Simulation summary

formula  space group  system  functional  remark  result
Nb2C  Pnma  r2SCAN structure, axes b < c < a  DFT (PBEsol)  -  (ρ₀λ)_a, constant mean free path 45.3 ×10⁻¹⁶ Ω m²; resistivity–mean free path product for transport along b, constant-λ approximation 40.3 ×10⁻¹⁶ Ω m²; resistivity–mean free path product for transport along c, constant-λ approximation 30.9 ×10⁻¹⁶ Ω m²; ratio λ/⟨σ⟩ of mean free path to direction-averaged conductivity (constant λ) 37.9 ×10⁻¹⁶ Ω m²
orthorhombic Lu-Sn compound LuSn2  #63  r2SCAN-optimized geometry with lattice parameters c < a < b  LAK  -  (ρ₀λ)_a, constant mean free path 16.2 ×10⁻¹⁶ Ω m²; resistivity–mean free path product for transport along b, constant-λ approximation 19.1 ×10⁻¹⁶ Ω m²; resistivity–mean free path product for transport along c, constant-λ approximation 11.8 ×10⁻¹⁶ Ω m²; ratio λ/⟨σ⟩ of mean free path to direction-averaged conductivity (constant λ) 15.1 ×10⁻¹⁶ Ω m²
rock-salt LaS  -  geometry optimized at the r²SCAN level  DFT (PBEsol)  without dispersion, so weakly bound layers or chains may lie too far apart  resistivity–mean free path product, constant-λ approximation 11.4 ×10⁻¹⁶ Ω m²
purple plague (AuAl2)  #225  geometry optimized at the r²SCAN level  r²SCAN + SOC  -  resistivity–mean free path product, constant-λ approximation 11.2 ×10⁻¹⁶ Ω m²
HfCuGe2  P4/nmm  r2SCAN structure  r2SCAN meta-GGA  -  (ρ₀λ)_a, constant mean free path 11.8 ×10⁻¹⁶ Ω m²; resistivity–mean free path product for transport along c, constant-λ approximation 20.7 ×10⁻¹⁶ Ω m²; ratio λ/⟨σ⟩ of mean free path to direction-averaged conductivity (constant λ) 13.8 ×10⁻¹⁶ Ω m²
rhombohedral lanthanum nickel silicide LaNi2Si  #166  -  HSE06 hybrid DFT  not checked against measurements  (ρ₀λ)_a, constant mean free path 9.24 ×10⁻¹⁶ Ω m²; resistivity–mean free path product for transport along c, constant-λ approximation 25.5 ×10⁻¹⁶ Ω m²; direction-averaged ρ₀λ product (constant mean free path approximation) 11.7 ×10⁻¹⁶ Ω m²
tetragonal thallium copper selenide TlCu4Se3  #123  geometry optimized at the r²SCAN level  DFT (PBEsol)  -  (ρ₀λ)_a, constant mean free path 22.5 ×10⁻¹⁶ Ω m²; resistivity–mean free path product for transport along c, constant-λ approximation 98.2 ×10⁻¹⁶ Ω m²; ratio λ/⟨σ⟩ of mean free path to direction-averaged conductivity (constant λ) 30.3 ×10⁻¹⁶ Ω m²
orthorhombic yttrium aluminum germanide Y2AlGe3  #62  r2SCAN-relaxed structure, b < a < c  r²SCAN + SOC  -  (ρ₀λ)_a, constant mean free path 15.8 ×10⁻¹⁶ Ω m²; resistivity–mean free path product for transport along b, constant-λ approximation 44.0 ×10⁻¹⁶ Ω m²; resistivity–mean free path product for transport along c, constant-λ approximation 58.9 ×10⁻¹⁶ Ω m²; ratio λ/⟨σ⟩ of mean free path to direction-averaged conductivity (constant λ) 29.1 ×10⁻¹⁶ Ω m²
monoclinic niobium selenide NbSe3  #11  r2SCAN-relaxed structure, b < a < c  DFT (PBEsol)  without dispersion, so weakly bound layers or chains may lie too far apart  ratio λ/⟨σ⟩ of mean free path to direction-averaged conductivity (constant λ) 66.9 ×10⁻¹⁶ Ω m²
cubic lithium copper germanide LiCu2Ge  #225  geometry optimized at the r²SCAN level  r2SCAN meta-GGA  -  resistivity–mean free path product, constant-λ approximation 9.35 ×10⁻¹⁶ Ω m²
γ-ZrH  -  geometry optimized at the r²SCAN level  r²SCAN + SOC  -  (ρ₀λ)_a, constant mean free path 20.6 ×10⁻¹⁶ Ω m²; resistivity–mean free path product for transport along c, constant-λ approximation 8.53 ×10⁻¹⁶ Ω m²; ratio λ/⟨σ⟩ of mean free path to direction-averaged conductivity (constant λ) 14.0 ×10⁻¹⁶ Ω m²
MoBe12  I4/mmm  r2SCAN structure  HSE06 hybrid DFT  -  (ρ₀λ)_a, constant mean free path 27.3 ×10⁻¹⁶ Ω m²; resistivity–mean free path product for transport along c, constant-λ approximation 17.5 ×10⁻¹⁶ Ω m²; ratio λ/⟨σ⟩ of mean free path to direction-averaged conductivity (constant λ) 23.0 ×10⁻¹⁶ Ω m²
cubic Au-Cd compound Au3Cd  #221  -  r2SCAN meta-GGA  not checked against measurements  resistivity–mean free path product, constant-λ approximation 8.81 ×10⁻¹⁶ Ω m²
ZrSi2  Cmcm  -  HSE06 hybrid DFT  not checked against measurements  (ρ₀λ)_a, constant mean free path 21.9 ×10⁻¹⁶ Ω m²; resistivity–mean free path product for transport along b, constant-λ approximation 41.8 ×10⁻¹⁶ Ω m²; resistivity–mean free path product for transport along c, constant-λ approximation 18.3 ×10⁻¹⁶ Ω m²; direction-averaged ρ₀λ product (constant mean free path approximation) 24.2 ×10⁻¹⁶ Ω m²
tetragonal Pd-Cd compound PdCd  #123  -  DFT (PBEsol)  not checked against measurements  (ρ₀λ)_a, constant mean free path 14.8 ×10⁻¹⁶ Ω m²; resistivity–mean free path product for transport along c, constant-λ approximation 8.22 ×10⁻¹⁶ Ω m²; direction-averaged ρ₀λ product (constant mean free path approximation) 11.7 ×10⁻¹⁶ Ω m²
orthorhombic Ca-Pd compound Ca3Pd  #62  r2SCAN-optimized geometry with lattice parameters c < a < b  r²SCAN + SOC  -  (ρ₀λ)_a, constant mean free path 27.0 ×10⁻¹⁶ Ω m²; resistivity–mean free path product for transport along b, constant-λ approximation 35.1 ×10⁻¹⁶ Ω m²; resistivity–mean free path product for transport along c, constant-λ approximation 24.4 ×10⁻¹⁶ Ω m²; ratio λ/⟨σ⟩ of mean free path to direction-averaged conductivity (constant λ) 28.2 ×10⁻¹⁶ Ω m²